DFT results

electron-attachment-induced cleavage of vapor-phase In(O)H into neutral InH and the atomic oxygen anion / r2SCAN-D4//ωB97X-D3(BJ) (remark: not checked against measurements) / thermochemical onset at 0 K 2.10 eV
the gas-phase reaction InH2(NH2) → InH2 + NH2 / ωB97M-V//PBE0-D3(BJ) (remark: not checked against measurements) / BDE at 298 K 326.9 kJ mol⁻¹ / G(products) − G(reactants) at 298 K and 1 bar 283 kJ mol⁻¹ / G(products) − G(reactants) at 500 K and 1 bar 253 kJ mol⁻¹ / G(products) − G(reactants) at 700 K and 1 bar 225 kJ mol⁻¹
the gas-phase dissociation Si(iBu)Cl3 → SiCl3 + iBu / r2SCAN-D4//ωB97X-D3(BJ) (remark: not checked against measurements) / energy required to break the bond at T = 0 K 3.52 eV
substitutional Ta on the W site next to S vacancy in freestanding 2H-WS2 monolayer / rev-vdW-DF2 (remark: a lower bound, as the guest's own compounds aren't counted; not checked against measurements) / ΔEf, neutral charge state, W-rich, Ta supplied by bcc Ta 1.25 eV / ΔEf, neutral charge state, S-rich, Ta supplied by bcc Ta 0.00 eV
reaction RuHCl(g) + e⁻ → RuCl⁺(g) + H⁻(g) + e⁻ / B2GP-PLYP-D3(BJ)//ωB97X-D3(BJ) (remark: not checked against measurements; a ground state's spin is unsure) / thermochemical onset at 0 K 9.96 eV
aqueous cleavage of the Si-B bond of SiH2(OH)-BH3⁻ (a cluster model of boron-doped silicon) by water, 3 additional explicit water molecules, pure water, direct pathway without an adduct, not the lowest path found / LC-ωPBE-D3(BJ)/SMD//B3LYP-D4 (remark: this method missed its lab check) / Gibbs free energy barrier at 25 °C (largest rise from the reactants or any preceding minimum) 138.8 kJ mol⁻¹
a-InGaZnO4 with 6.9 OH/nm², reaction O-W(NtBu)2(NMe2)* + H2O → O-W(NtBu)2(OH)* + HNMe2 (co-reactant's ligand exchange; following O-H* + W(NtBu)2(NMe2)2 → O-W(NtBu)2(NMe2)* + HNMe2; the grafted W is bonded to one O and one OH of the surface), A = 1.16 nm² per surface cell / transition-state theory on ωB97M-V//r2SCAN+rVV10 (remark: r2SCAN+rVV10 missed its lab check on barriers; a higher saddle may lie on the way; one patch of a glass that a learned potential made) / common logarithm of the rate constant in s⁻¹ for the adsorbed reactant to cross the barrier at 400 °C 3.8
reaction RhCp(CO)2* → Rh(CO)2* + (Cp)* on Rh(111) precovered with 10.2 O per nm², in-plane cell area 1.57 nm² / rev-vdW-DF2 (remark: this method missed its lab check on clean surfaces' barriers; the barrier may be far too high, as the path may not begin at the reactant's lowest pose; DFT didn't follow the whole path) / activation energy from the adsorbed reactant 2.61 eV / TS energy vs. gas-phase reactant 0.33 eV